Formula & Case & Method & Remark & Vacuum level shift relative to the unmodified surface, referenced to the electrostatic potential deep in the slab [eV] \\
\hline
rearranged form of amorphous Si3N4 with F and NH, after replacing 2.6 N per nm² by 3 F each & A = 1.16 nm² per surface cell & RPBE//r2SCAN+rVV10 & a rebuilt layer, which a real surface needn't reach; one patch of a glass that a learned potential made & 0.41 \\
aminated monoclinic HfO$_{2}$(001) (3.8 bridging NH$_{2}$/nm², 3.8 bridging OH/nm²) after adsorption of 3.8 HCl/nm² & A = 1.05 nm² per surface cell & r2SCAN+rVV10 & a rebuilt layer, which a real surface needn't reach; the starting surface has a lower form & -0.04 \\